monoclinic HfO2 (space group P21/c), Zr on Hf's site next to interstitial H, net spin 1 μB at charge 0 and 0 μB at charge -1, in a metastable form at charge 0 | r2SCAN + one-dimensional multiphonon theory with HSE06 coupling (remark: one charge is never the lowest (negative U); the host also self-traps holes; from an extrapolated curve; other routes probably dominate; near or past the s-wave limit, so it only shows fast capture; depends on where the coupling is taken; such values missed their lab check badly, and real capture can be far faster) | direct multiphonon capture cross-section at 300 K (hole capture at charge -1): 5.7e-14 cm²